Simulation summary

LiF, (0 0 1) surface plane, 17.6 Å film
functional: PBE
electron affinity: 0.8 eV
experiment: LiF (Fm-3m): electron affinity 1 eV (nanostructure, 15 nm nanocrystalline film on Si(001), not epitaxial, (e)

ordered Sb2Se0.5Te2.5 in C2/m, (0 1 0) surface plane, 8.5 Å film
functional: WC
electron affinity: 4.2 eV

In2BAlN4 in I-4, (1 0 0) surface plane, 11.4 Å film
functional: revPBE+D3(BJ)
electron affinity: 4.5 eV

CaCl2 in Fm-3m, (1 1 1) surface plane, 11.5 Å film
functional: PBEsol
electron affinity: 2.3 eV

Zn5S2Se2Te in Imm2, (100) surface, 4.0 Å film
functional: PBEsol
electron affinity: 3.3 eV

ordered Sn0.5Ge0.5S in Pmc21, two-dimensional structure, 4 layers
functional: rev-vdW-DF2
remark: doubtful
electron affinity: 3.4 eV

Al3As2Sb in I-4m2, (1 0 0) surface plane, 4.2 Å film
functional: HSE06
electron affinity: 3.5 eV

ordered Cd0.5Zn0.5Cl2, two-dimensional structure
functional: revPBE
electron affinity: 3.7 eV